We ran DD-RSH-CAM on LiMgH3 (R3c) and found that its calculated band gap is 6.4 eV.

We ran r2SCAN on hexagonal vanadium disilicide and found that its calculated band gap is 0.0 eV. Measurements on it find a band gap of 0 eV (a metal, no gap).

We ran r2SCAN on PbThF8 (P-1) and found that its volume is 14 Å³ per atom.

When NaBaSb (P4/nmm) is calculated with HSE06, the calculated least direct gap is 1.12 eV.